First-principles data

Formula	Symmetry	Method	Remark	Magnetic moment per atom [Bohr magnetons per atom]
yavapaiite-type SrGe(PO4)2	C2/m	HSE06	-	0.00
Th2Se2S	R-3m	rev-vdW-DF2	-	0.00
Pt4Cu3Ga	Pmmm	r²SCAN	-	0.00
tricalcium uranate	R-3	HSE06	-	0.00
Sc3C2	R-3m	r²SCAN+rVV10	-	0.00
shandite-type Rh3In2S2	-	r²SCAN+rVV10	-	0.00
olivine-type NaTmGeO4	-	r²SCAN	4f moments left out	0.00
BaNi2Cu3	P6/mmm	r²SCAN	-	0.00
Sc2GeTe4	I-42d	r²SCAN+rVV10	-	0.00
ordered GeTe0.75S0.25	R3m	r²SCAN	-	0.00
Ti2NbO	Cmmm	r²SCAN	-	0.00
Rb3In2As2	Immm	r²SCAN+rVV10	-	0.00
SrGeO4H2	I-42d	r²SCAN	-	0.00
FeCo6Ga5	Cmmm	r²SCAN	-	0.00
HfNbTe4	P-3m1	optB86b-vdW	-	0.00
La2Ti2O7	Cmc21	r²SCAN+rVV10	-	0.00
Ni5SnSe2	I4/mmm	r²SCAN	the magnetic order is undecided	0.00
Fe10O11	P-1	r²SCAN+U	-	0.00
chalcopyrite copper indium sulfide	I-42d	r²SCAN+rVV10	-	0.00
Ti3InB	Pm-3m	r²SCAN	-	0.00
NaPt4Cd8	I4/mmm	r²SCAN	-	0.00
Lu2CdO4	Fd-3m	r²SCAN0	-	0.00
Sr4Fe3O10	I4/mmm	r²SCAN	the magnetic order is undecided	0.69
RhZn7	Fm-3m	r²SCAN	-	0.00
V3W5	R-3m	r²SCAN	-	0.00
La2GaSi	P21/m	r²SCAN	the magnetic order is undecided	0.00
Pb2HfZrO6	R3	r²SCAN	-	0.00
terbium(III) oxide	C2/m	r²SCAN	4f moments left out	0.00
ordered Sr0.75Ca0.25SnO3	Pm	HSE06	-	0.00
V3Al2O	P4132	PBEsol	-	0.00
Cs3LaBi2O6	P-3m1	r²SCAN+rVV10	-	0.00
ScInS3	R3m	r²SCAN+rVV10	-	0.00